DFT results

Crystal & Space group & Theory & E$_f$ [eV atom⁻¹] \\
\hline
NiAg & R$\bar{3}$m & DFT (PBEsol) & 0.27 \\